Simulation summary

[DFT-HSE06] HfZrCu2 (space group P4mm, No. 99): electronic DOS in a window of about ±0.2 eV centered on the Fermi energy = 0.470 states/eV per atom, ⟨v_F⟩ = 5.261 10⁵ m/s, modulus of rigidity (Hill average) = 57.16 GPa, E_VRH = 148.2 GPa, elastic tensor component C11 = 183.5 GPa, elastic tensor component C12 = 74.28 GPa
[DFT-PBEsol] GaAl4P4N (space group P1, No. 1): bulk modulus B = 101 GPa
[DFT-r2SCAN] Sn3SeTe2 (space group C2/c), on the lattice of Pb3SeTe2: mean NN distance = 3.060 Å, mean distance d_avg of the 6 nearest atoms from the Sn site = 3.214 Å
[DFT-PBEsol] InGeSb (space group R-3m, No. 166): volume = 31 Å3/atom
[DFT-r2SCAN] PtTe5 (space group P2/m, No. 10), strained +3.38% in shear between [010] and [100]: mean NN distance = 2.770 Å, shortest Pt–neighbor distance in the first coordination shell = 2.717 Å, maximum first-shell bond length around platinum = 2.743 Å
[DFT-r2SCAN] PbSnSe2 (space group P4/mmm, No. 123), (001) plane strained biaxially by -1.6%: strain energy = 6.718 meV/atom, mean biaxial stress (tension positive) = -2.481 GPa
[PET-MAD-S 1.6 (machine-learned potential)] Mg4LaY (space group F-43m), -1.5% biaxial strain in the (110) plane (remark: without LO-TO splitting): highest optical phonon frequency at Γ = 328 cm-1
[r2SCAN+rVV10] PtSeS (space group P2/m, No. 10): length of lattice vector a = 6.261 Å, b = 3.617 Å, unit cell dimension c = 11.15 Å, density ρ = 8.189 g cm⁻³, mean NN distance = 2.424 Å, lattice parameter β (conventional cell) = 100.4 deg
[rVV10] Hf3NbS8 (space group P-3m1, No. 164): bulk modulus B = 41 GPa
[DFT-PBEsol] La2Zr2O5Te2 (space group I4/mmm), at 3 GPa: volume = 19 Å3/atom
[r2SCAN+rVV10] Ni6BSn2 (space group Fm-3m): volume = 12 Å3/atom
[DFT-PBEsol] KNa2TlBrCl3 (space group Pm, No. 6): average high-frequency dielectric constant = 3.128, orientationally averaged refractive index in the long-wavelength limit = 1.769
[AM05] K2CaCdSb2 (space group P-4m2, No. 115): electron effective mass = 0.12 m₀
[optB88-vdW] copper(I) tetracyanoborate (space group P-43m, No. 215), uniaxial ε_[001] = -4.5%, ε_⊥ = 0: strain energy = 7.618 meV/atom, uniaxial stress (+ tensile, − compressive) = -3.394 GPa
[DFT-PBEsol] Ca4H3F5 (space group P-43m): directionally averaged hole effective mass (harmonic mean) = 2.144 m₀, modulus of rigidity (Hill average) = 38.99 GPa, E_VRH = 98.75 GPa, ω_max(Γ) of the simulation cell = 965.9 cm-1, energy relative to the composition-weighted average of CaF2 and CaH2 in their Fm-3m forms = 6.099 meV/atom, Hill-averaged Poisson ratio = 0.266
[r2SCAN+rVV10] HfSeH2 (space group R-3m, No. 166), (0001) plane strained biaxially by -1%: computed min. direct gap = 1.189 eV
[DFT-r2SCAN] Zn2HgAsI3 (space group Pm, No. 6): density ρ = 5.358 g cm⁻³, mean NN distance = 2.549 Å, length of lattice vector a = 7.160 Å, b = 4.473 Å, unit cell dimension c = 7.616 Å, lattice parameter β (conventional cell) = 90.57 deg
[CAM-B3LYP+SOC] Sn5SSe2Te2 (space group I4mm, No. 107) (remark: doubtful): computed min. direct gap = 2.478 eV
[HSE03] SrMgAgSn2 (space group I-4m2, No. 119): minimum optical phonon frequency ω_min at the Γ point (imaginary modes negative) = 42.30 cm-1
[SevenNet-l3i5 (machine-learned potential)] BaCdPt2Ga (space group I-4m2, No. 119): modulus of rigidity (Hill average) = 15.58 GPa, E_VRH = 43.68 GPa, elastic tensor component C11 = 86.98 GPa, elastic tensor component C12 = 59.98 GPa, elastic tensor component C13 = 70.31 GPa, elastic tensor component C33 = 95.81 GPa
[DFT-PBEsol] CaLaAuZn (space group F-43m, No. 216): ΔE_f = -0.5 eV per atom
[DFT-HSE06] Ge3Sn (space group R-3m, No. 166) (remark: doubtful: it includes the strain energy of another functional's geometry): ΔE_f = 0.0 eV per atom
[HISS] Ba2AgSbO6 (space group I4/m, No. 87) (remark: doubtful): directionally averaged hole effective mass (harmonic mean) = 1.717 m₀
[PBEsol+D3(BJ)] BaSr3Mg2As4 (space group Cm), +1.5% uniaxial strain along [001], other dimensions held: computed bandgap = 0.8 eV
[DFT-HSE06] wurtzite zinc(II) oxide, (10-10) plane strained biaxially by -3% (remark: doubtful): strain energy = 13.19 meV/atom
[DFT-r2SCAN] Ba2LuWO6 (space group C2/m, No. 12): minimum optical phonon frequency ω_min at the Γ point (imaginary modes negative) = 102.1 cm-1
[r2SCAN+rVV10] CoNiCuAl3 (space group Amm2, No. 38): ΔE_f = -0.3 eV per atom
[GW (G0W0@r2SCAN)] gallium sesquisulfide (space group Imm2, No. 44), (001) plane strained biaxially by -0.5%: computed min. direct gap = 3.204 eV; vs experiment: unstrained Ga2S3 (α, monoclinic, Cc): optical gap 3.44 eV
[DFT-r2SCAN] Cs2K2Mg4Bi3Sb (space group I4mm, No. 107): ΔE_f = -0.6 eV per atom
[DFT-r2SCAN] CuAgCdSiSe2Te2 (space group P1, No. 1): directionally averaged hole effective mass (harmonic mean) = 0.266 m₀, ω_max(Γ) of the simulation cell = 382.4 cm-1, energy relative to the composition-weighted average of Cu2CdSiSe2Te2 and Ag2CdSiSe2Te2 in their C2 forms = 1.383 meV/atom
[DFT-PBEsol] In4Al2As3P3 (space group P3m1, No. 156): elastic tensor component C13 = 35.37 GPa, elastic tensor component C33 = 133.9 GPa, elastic tensor component C44 = 26.16 GPa, Hill-averaged Poisson ratio = 0.291, H_V (empirical estimate) = 4.867 GPa, longitudinal sound velocity v_l (polycrystalline) = 4.869 km s⁻¹
[DFT-PBEsol] SrMnCoP2 (space group I-4m2, No. 119): elastic tensor component C33 = 93.02 GPa, elastic tensor component C44 = 59.14 GPa, Hill-averaged Poisson ratio = 0.231, longitudinal sound velocity v_l (polycrystalline) = 5.730 km s⁻¹, transverse acoustic velocity v_T in polycrystalline form = 3.390 km s⁻¹, Debye temperature (elastic) = 443.7 K